Within the study of doping limits (r2SCAN, against HSE06's band edges), BeGeAs2 (I-42d) is found to have an upper limit of the Fermi level under n-type doping, measured down from the CBM of 0.136 eV and a p-type doping limit above the VBM of -0.46 eV.
Ag$_8$In$_7$HfTe$_8$Se$_8$ (C2) was studied in r2SCAN+rVV10, where its density ρ equals 5.95 g/cm³, its decomposition energy ΔE$_d$ (compound minus competing phases) equals 90 meV/atom, its crystal binding energy relative to isolated atoms equals 3.29 eV per atom and its Fermi-level density of states equals 0.15 per eV per atom.